First-principles data

When TaW2Mo [Immm] (at 8 GPa) is calculated with r2SCAN+D3(BJ)-ATM+SOC, the volume per atom is 15.7 Å³/atom. When NiLiTe2 [No. 166] is calculated with SevenNet-l3i5 (machine-learned potential), the E_f is -0.39 eV per atom. When Al3TlP4 [No. 156] is calculated with SG4 (remark: without LO-TO splitting), the maximum zone-center phonon frequency (no LO-TO splitting) is 449 cm^-1. When MoTaNb2 [No. 35] is calculated with HSE06, the calculated bandgap is 0.00 eV. When Sn4NiPd [No. 123] (pressurized to 6 GPa) is calculated with HSE06, the electronic density of states near the Fermi level (within about 0.2 eV) is 0.305 states/eV per atom. We ran PBEsol on Sc4SbS4 [I4/m] (on the lattice of Sc4AsS4) and found that its ρ(300 K) is 31.7 μΩ-cm. When Ba3SiSe3SO [No. 8] is calculated with PBEsol (remark: doubtful), the electron band mass is 0.80 mₑ. We ran PBEsol+DMFT on Mn3Nb2Si [No. 166] and found that its long-time d-shell moment in the paramagnet (maximum over sites) is 1.152 μB, its max. instantaneous d moment is 2.282 μB and its effective mass enhancement is 2.376.